Calculations on TiF4 adsorbed on bare Mo(110) (coverage 0.89 per nm², intact) with r2SCAN+rVV10 yield a shortest bond from adsorbate Ti to surface Mo of 2.65 Å, a shortest bond from adsorbate F to surface Mo of 2.10 Å and a largest change in Ti-F bond length on adsorption of 0.206 Å.